| compound | symmetry | case | theory | remark | result |
|---|---|---|---|---|---|
| double perovskite strontium zinc tungstate | #14 | self-trapped electron | DFT-r2SCAN | The perfect crystal gains by a distortion that a defect or a carrier set off in another calculation, so it is probably unstable at 0 K, and these numbers are for the undistorted form | self-trapping energy 0.57 eV; trap level below the conduction band edge 1.52 eV; lattice deformation energy 0.95 eV; hopping energy barrier E_hop 0.18 eV |
| zincblende zinc selenide | - | vacancy-assisted diffusion of substitutional nitrogen on selenium sites, singly positive | DFT-r2SCAN | - | barrier to long-range migration in three dimensions 2.66 eV; highest transition state energy for dopant hopping 2.66 eV |
| Sr₃Al₂SnSi | #71 | random alloy | DFT-r2SCAN | - | E_mix 7.8 meV/atom; interaction parameter Ω 0.110 eV per shared site; D_calc 3.67 g cm⁻³; departure of the cell volume from Vegard's law (positive if larger) 0.1 % |
| LaIr2Si | Cmcm | (100) surface, ending in LaIr2Si over LaIr2Si | DFT-r2SCAN | - | directionally averaged tensile surface stress 2.3 N/m |
| Al₂Ag₂TeSe₃ | #5 | selenium on the tellurium site, in the growth that favours it most | r2SCAN+rVV10 with HSE06 band edges | Its formation energy is below zero at every Fermi level, so either the crystal takes up this defect in bulk, or a competing phase that would limit it isn't listed | defect formation enthalpy with the Fermi energy at midgap -0.17 eV |
| IrLa₂SrO₆ | #14 | (010) surface, terminated by O over O and LaO | DFT-r2SCAN | - | local magnetic moment of the topmost Ir atoms 0.46 μB |
| SnCuLa₃Se₇ | #173 | vacancy on the tin sublattice, in the growth that favours it most | r2SCAN+rVV10 with HSE06 band edges | further charges may be stable | defect formation enthalpy with the Fermi energy at midgap 2.41 eV |
| tetragonal Cr₅Si₃ | - | dilute As solute | DFT-r2SCAN | it replaces Si | heat of solution ΔH_sol at the solubility limit 0.84 eV; volume change ΔV 3.9 Å³ per solute atom |
| Ta₂Bi₄O₁₁ | #2 | Bi and Ta on each other's sites, charge: 0 | DFT-r2SCAN | - | formation energy of a close antisite pair 2.04 eV |
| nickel orthoborate kotoite | - | (001) surface, terminated by Ni over 2 O, from the bulk band edges | DFT-HSE06 | - | ionization potential (IP) 6.77 eV |
| ZnPdGd | #189 | (101̄0) surface, terminated by half a plane of Zn over Pd | DFT-r2SCAN | - | work function Φ 3.72 eV |
| VSc₂O₅ | #1 | - | r2SCAN+U | - | E_form -3.40 eV atom⁻¹ |
| Cd₂Mg₂Te₃Se | #5 | (111̄) surface, terminated by MgCdTeSe over Mg, from the bulk band edges | DFT-HSE06 | - | ionization potential (IP) 5.95 eV |
| β-Ga2O3 | C2/m | Ge on Ga's site next to Si on Ga's site | DFT-r2SCAN | at or just beyond a band edge in HSE06 | transition level ε(2+/0) measured from the VBM 3.34 eV |
| alpha-quartz silica | #154 | sulfur substitutional on oxygen adjacent to lithium at an interstitial site | DFT-HSE06 | the host may rearrange around S_O–Li_i(-1); the host may rearrange around Li_i(-1) | binding energy E_b ((S_O–Liᵢ)¹⁻ from S_O⁰ + Liᵢ¹⁻, positive means attraction) 0.73 eV |
| SrNi2Sb2 | I4/mmm | (101) surface, ending in Sb over Ni | DFT-r2SCAN | - | work function Φ 4.50 eV |
| bixbyite indium(III) oxide | - | magnesium substitutional on indium adjacent to a nitrogen substitutional on oxygen | DFT-HSE06 | - | transition level ε(2+/1+) measured from the VBM 1.95 eV; transition level ε(2+/1+) measured down from the CBM 0.65 eV; transition level ε(1+/1−) measured from the VBM 2.35 eV; transition level ε(1+/1−) measured down from the CBM 0.25 eV |
| tetragonal BaTiO3 | P4mm | Mo on Ba's site | r2SCAN with HSE06 band edges | further charges may be stable; By its imaginary polar vibration the perfect crystal would distort at 0 K, and these numbers are for the undistorted form | emission linewidth at 300 K for hole capture by the +3 charge state 0.57 eV |
| Ga₃Mn | #136 | (111) surface, terminated by 2 Ga over Mn and, on the other side, terminated by Ga over 2 Ga | DFT-r2SCAN | - | surface energy γ̄ (mean of top and bottom surfaces) 1.06 J/m^2; mean surface stress (f_xx + f_yy)/2 (tension positive) 0.4 N/m |
| fergusonite LaNbO4 | C2/c | interstitial H | r2SCAN with HSE06 band edges | - | transition level ε(1+/1−) measured from the VBM 3.94 eV; transition level ε(1+/1−) measured down from the CBM 1.43 eV |
| yttrium metaborate | #72 | vacancy on the oxygen sublattice, site 16k at 0.15 0.4 0.15 | r2SCAN with HSE06 band edges | - | transition level ε(2+/0) measured from the VBM 3.42 eV; transition level ε(2+/0) measured down from the CBM 3.51 eV; transition level ε(0/1−) measured from the VBM 5.99 eV; transition level ε(0/1−) measured down from the CBM 0.94 eV; transition level ε(1−/2−) measured from the VBM 6.36 eV; transition level ε(1−/2−) measured down from the CBM 0.57 eV |
| Sc₃YSe₆ | #11 | bromine substitutional on selenium, site 2e at 0.45 0.25 0.11 | DFT-HSE06 | - | transition level ε(1+/0) measured from the VBM 1.14 eV; transition level ε(1+/0) measured down from the CBM 0.03 eV |
| Sc3RhC4 | Immm | (001) surface, ending in Sc over 2 C | DFT-r2SCAN | - | outward displacement of the outermost Sc atoms relative to the slab centre -0.12 Å |
| Bi₂SeS₂ | #166 | - | r2SCAN+rVV10 | - | exfoliation energy per unit area 17.1 meV/Å^2; E_exf per atom 49 meV/atom; ionization potential (IP) of the isolated layer 6.63 eV |